compound; symmetry; theory; result
scheelite-type BaMoO4; I41/a; r2SCAN; "average on-site IFC (Ba) 94 N/m; average on-site IFC (Mo) 954 N/m; average on-site IFC (O) 241 N/m"
BaBi₂O₆; P3̄1m, #162; r2SCAN; "average on-site IFC (Ba) 73 N/m; average on-site IFC (Bi) 457 N/m; average on-site IFC (O) 169 N/m"